HSE06 predicts that a substitutional As atom neighboring a substitutional Be atom (As<sub>C</sub>–Be<sub>C</sub>) in cubic diamond (carbon) (charge 0, spin 1/2, about C3v symmetry, nucleus: C with 3 C at 1.52 Å and 1 As at 1.80 Å, 1.8 Å from the atom with the most spin, mean of 3 alike) has a principal ¹³C hyperfine value (smallest in size) of 4.27 MHz, a principal ¹³C hyperfine value (middle in size) of 4.56 MHz, a principal ¹³C hyperfine value (largest in size) of 12.9 MHz and a core-polarization part of the isotropic ¹³C hyperfine coupling of -2.17 MHz. HSE06 predicts that a C substitutional on Si neighboring a Hf substitutional on Si (C<sub>Si</sub>–Hf<sub>Si</sub>) in beta-silicon nitride (charge -3, spin 1/2, about C1 symmetry, nucleus: C with 2 N at 1.38 to 1.42 Å and 1 Si at 1.93 Å, part of the defect and with the most spin) has a principal ¹³C hyperfine value (smallest in size) of 22.9 MHz, a principal ¹³C hyperfine value (middle in size) of 23.8 MHz, a principal ¹³C hyperfine value (largest in size) of 188 MHz and a core-polarization part of the isotropic ¹³C hyperfine coupling of -62.8 MHz. HSE06 gives a C substitutional on O neighboring a C substitutional on O (C<sub>O</sub>–C<sub>O</sub>) in sapphire (alumina) (charge 0, spin 1, about C1 symmetry, nucleus: C with 1 C at 1.43 Å and 3 Al at 1.97 to 2.05 Å, part of the defect, 1.43 Å from the atom with the most spin) a principal ¹³C hyperfine value (smallest in size) of 3.69 MHz, a principal ¹³C hyperfine value (middle in size) of -26.5 MHz, a principal ¹³C hyperfine value (largest in size) of 31.6 MHz and a core-polarization part of the isotropic ¹³C hyperfine coupling of -33.0 MHz. HSE06 gives a Pd substitutional on Si (Pd<sub>Si</sub>) in 4H-silicon carbide (4H polytype, charge 0, spin 1, on the hexagonal site of Si, about Cs symmetry, nucleus: C with 4 Si at 1.88 to 1.89 Å, 4.76 Å from the atom with the most spin, mean of 3 alike) (remark: the ground state is unsure) a principal ¹³C hyperfine value (smallest in size) of 5.89 MHz, a principal ¹³C hyperfine value (middle in size) of 5.96 MHz, a principal ¹³C hyperfine value (largest in size) of 10.2 MHz and a core-polarization part of the isotropic ¹³C hyperfine coupling of -1.32 MHz. HSE06 gives a C substitutional on N neighboring a P substitutional on Si (C<sub>N</sub>–P<sub>Si</sub>) in sinoite (disilicon dinitride oxide) (charge -1, spin 1/2, about C1 symmetry, nucleus: C with 1 P at 1.71 Å and 2 Si at 1.77 Å, part of the defect, 1.71 Å from the atom with the most spin) (remark: this charge is never the stable one) a principal ¹³C hyperfine value (smallest in size) of 4.81 MHz, a principal ¹³C hyperfine value (middle in size) of 5.00 MHz, a principal ¹³C hyperfine value (largest in size) of 10.1 MHz and a core-polarization part of the isotropic ¹³C hyperfine coupling of -0.97 MHz. HSE06 gives an Al substitutional on Zr neighboring a C substitutional on O (Al<sub>Zr</sub>–C<sub>O</sub>) in monoclinic zirconia (charge 0, spin 1/2, on the O site with 3 Zr at a mean 2.09 Å, about C1 symmetry, nucleus: C with 1 O at 1.45 Å, 1 Al at 1.95 Å and 2 Zr at 2.22 to 2.78 Å, part of the defect and with the most spin) (remark: this charge is never the stable one) a principal ¹³C hyperfine value (smallest in size) of 14.2 MHz, a principal ¹³C hyperfine value (middle in size) of 22.2 MHz, a principal ¹³C hyperfine value (largest in size) of 215 MHz and a core-polarization part of the isotropic ¹³C hyperfine coupling of -75.9 MHz.